First-principles data

CeIr₄B₄ (P4₂/n, No. 86) by r2SCAN → maximum integrated spin magnetization within an atomic sphere 0.84 Bohr magnetons